DFT results

Compound  Symmetry  Theory  Calculated DD-RSH-CAM Eg(min. direct) − Eg(fundamental) [eV]
Ti2BiKO6  R3  DD-RSH-CAM with spin-orbit coupling  0.23
LiVO3  R3c  DD-RSH-CAM  0.31